Ga₅Ag₂Ba (space group Immm, No. 71) | r²SCAN | bulk modulus: 59 GPa
Rh₃Ge (space group I4/mcm, No. 140) | r²SCAN | bulk modulus: 239 GPa
Al₃Mg (space group Pm3̄m, No. 221) | r²SCAN | bulk modulus: 75 GPa
GaZnIrRh (space group F4̄3m, No. 216) | r²SCAN | bulk modulus: 227 GPa
Ba(OH)Br (barium hydroxybromide) (space group Pnma, No. 62) | r²SCAN | bulk modulus: 25 GPa
Ag₂Pt₅Pd (space group I4/mmm, No. 139) | r²SCAN | bulk modulus: 200 GPa
FeYb₂C₄ (space group Ibam, No. 72) | r²SCAN | bulk modulus: 104 GPa
Ir₄CaSr (space group F4̄3m, No. 216) | r²SCAN | bulk modulus: 169 GPa